DFT results

r2SCAN+rVV10 predicts that a Cl atom (in ClF, which has no bond to the surface; bonded to F) of reacted ClF3 (split into ClF (with no bond to the surface) and 2 × F (on Hf)) on amorphous HfO2 with 6.7 OH per nm² (coverage 0.84 per nm²) (remark: one small patch, and a learned potential made the glass; other products may be lower) has a length of the Cl–F bond of 1.70 Å and a perpendicular height above the outermost heavy atom of the adsorbate-free substrate of -0.7 Å.